Calculated properties

Rh<sub>3</sub>W (P6<sub>3</sub>/mmc), Sc substitutional on W (Sc<sub>W</sub>), substitution level 1/6 by DFT-PBEsol => density of states within about 0.4 eV of the Fermi energy 0.658 states/eV per atom
xifengite (Fe<sub>5</sub>Si<sub>3</sub>) by AM05 => density of states within about 0.4 eV of the Fermi energy 0.958 states/eV per atom, spin polarization ratio near the Fermi energy -42.53 %, maximum local spin moment 1.812 μB; vs lab value: ordered moment = 1.55 μB (D8_8 (Mn5Si3 type), for Fe, 0 K, 6g site)
Sn<sub>6</sub>Ni<sub>2</sub>Co<sub>2</sub>Y (Fmm2) by DFT-PBEsol => density of states within about 0.4 eV of the Fermi energy 0.590 states/eV per atom, enthalpy of mixing ΔH<sub>mix</sub> from the I-42m end members YCo<sub>4</sub>Sn<sub>6</sub> and YNi<sub>4</sub>Sn<sub>6</sub> 1.227 meV atom⁻¹
Ni<sub>2</sub>Ge (dinickel germanide) (P6<sub>3</sub>/mmc), Pd substitutional on Ge (Pd<sub>Ge</sub>), substitution level 1/12 by DFT-HSE06 => density of states within about 0.4 eV of the Fermi energy 0.398 states/eV per atom
Ta2Se (P4/nmm) by HSE12s => density of states within about 0.4 eV of the Fermi energy 0.514 states/eV per atom
Al<sub>3</sub>NiCo<sub>2</sub> (P4/mmm), neutral N interstitial defect (N<sub>i</sub>), 24-atom host supercell by DFT (LDA) => density of states within about 0.4 eV of the Fermi energy 0.477 states/eV per atom
ZrSnS2Te2 (P3m1), In substituting for Sn (next to 6 S), 1 in 8 by rVV10 => density of states within about 0.4 eV of the Fermi energy 0.401 states/eV per atom
Hf5Si3 (P63/mcm), V substituting for Si, 1 in 12 by optB88-vdW => density of states within about 0.4 eV of the Fermi energy 0.578 states/eV per atom
Sc4Ir2PdZn (R-3m), Ag substituting for Zn, 1 in 4 by DFT (LDA) => density of states within about 0.4 eV of the Fermi energy 0.584 states/eV per atom
MoNi9Al2 (P4/mmm) by DFT-PBEsol (remark: doubtful: the average over energy may be far from the value at the Fermi level itself, and can even change the other way) => density of states within about 0.4 eV of the Fermi energy 0.682 states/eV per atom
Ti<sub>3</sub>ZrSb<sub>2</sub>P<sub>2</sub> (P3m1), neutral antisite Ti on the Sb sublattice (Ti<sub>Sb</sub>) (next to 6 Ti), 32-atom host supercell by DFT-r2SCAN => density of states within about 0.4 eV of the Fermi energy 0.581 states/eV per atom
BiAsSe (Pnma), Te substitutional on As (Te<sub>As</sub>), substitution level 1/8 by DFT-r2SCAN => density of states within about 0.4 eV of the Fermi energy 0.191 states/eV per atom
Nb<sub>5</sub>TiGe<sub>3</sub> (R3) by optB88-vdW => density of states within about 0.4 eV of the Fermi energy 0.599 states/eV per atom
V<sub>2</sub>WO<sub>6</sub> (P4<sub>2</sub>/mnm), Cr substitutional on W (Cr<sub>W</sub>), substitution level 1/4 by r2SCAN+rVV10 => density of states within about 0.4 eV of the Fermi energy 0.327 states/eV per atom, spin polarization ratio near the Fermi energy 98.78 %, total magnetic moment per cell 16 μB, maximum local spin moment 2.463 μB
La2PdZn (P21/m), Al substituting for Zn, 1 in 8 by DFT-r2SCAN => density of states within about 0.4 eV of the Fermi energy 0.916 states/eV per atom
Al<sub>4</sub>Pt<sub>2</sub>Mn (R-3m) by PBEsol+SOC => density of states within about 0.4 eV of the Fermi energy 0.581 states/eV per atom, maximum local spin moment 2.538 μB, maximum absolute local orbital moment 0.036 μB
β-MoB2 (R-3m), Pt substituting for Mo, 1 in 8 by r2SCAN-L => density of states within about 0.4 eV of the Fermi energy 0.374 states/eV per atom
CuAg<sub>6</sub> (I4/mmm), Au substitutional on Ag (Au<sub>Ag</sub>) (site 1 of 3), substitution level 1/30 by DFT (LDA) => density of states within about 0.4 eV of the Fermi energy 0.273 states/eV per atom
In<sub>5</sub>Hf<sub>3</sub> (Cmmm) by OFR2 => density of states within about 0.4 eV of the Fermi energy 0.524 states/eV per atom
Cu3Au-type Cu<sub>3</sub>Pt, Rh substitutional on Pt (Rh<sub>Pt</sub>), substitution level 1/8 by DFT-r2SCAN => density of states within about 0.4 eV of the Fermi energy 0.531 states/eV per atom
Ni<sub>2</sub>IrSb<sub>6</sub> (P-31m), Co substitutional on Ni (Co<sub>Ni</sub>), substitution level 1/6 by optB88-vdW => density of states within about 0.4 eV of the Fermi energy 0.406 states/eV per atom
Al<sub>5</sub>In<sub>3</sub>P<sub>6</sub>Sb<sub>2</sub> (Cm), neutral P monovacancy (V<sub>P</sub>) (site 1 of 6), 48-atom host supercell by DFT-HSE06 => density of states within about 0.4 eV of the Fermi energy 0.076 states/eV per atom
L12 Rh<sub>3</sub>Ti by DFT-PBEsol => density of states within about 0.4 eV of the Fermi energy 0.890 states/eV per atom
Al<sub>8</sub>LaMg<sub>3</sub> (P3m1), Ge substitutional on Al (Ge<sub>Al</sub>) (site 1 of 4), Ge doping level: 12.5% by DFT-r2SCAN => density of states within about 0.4 eV of the Fermi energy 0.416 states/eV per atom
L12 TiAl3 (Pm-3m) by rSCAN => density of states within about 0.4 eV of the Fermi energy 0.528 states/eV per atom
Pb<sub>4</sub>Sr<sub>4</sub>SiGe<sub>3</sub> (Pm) by DFT-HSE06 => density of states within about 0.4 eV of the Fermi energy 0.393 states/eV per atom
L10 CuAu by optPBE-vdW => density of states within about 0.4 eV of the Fermi energy 0.272 states/eV per atom
Ga<sub>2</sub>Fe<sub>4</sub>Mn<sub>2</sub>C (P4/mmm) by N12 => density of states within about 0.4 eV of the Fermi energy 0.802 states/eV per atom, spin polarization ratio near the Fermi energy -41.28 %, maximum local spin moment 2.197 μB
Sn<sub>2</sub>Pd<sub>9</sub>Fe (P4/mmm) by DFT-PBEsol => density of states within about 0.4 eV of the Fermi energy 0.651 states/eV per atom, spin polarization ratio near the Fermi energy -14.95 %, maximum local spin moment 3.393 μB
PdIrSr<sub>4</sub> (C2/c) by MS-B86bl => density of states within about 0.4 eV of the Fermi energy 0.494 states/eV per atom
Zn<sub>2</sub>AuBaGe (I4mm), Cd substitutional on Au (Cd<sub>Au</sub>), substitution level 1/5 by DFT-r2SCAN => density of states within about 0.4 eV of the Fermi energy 0.356 states/eV per atom
CaZn2GaSi (I-4m2) by r2SCAN+SOC => density of states within about 0.4 eV of the Fermi energy 0.231 states/eV per atom